Calculated properties

VASP (PBEsol, Makov-Payne) run on threefold vacancy beside Al in HfO2 at Δμ(O) = −2 eV (remark: Fermi level 2 eV below the conduction edge) finished: E_form = 2.85 eV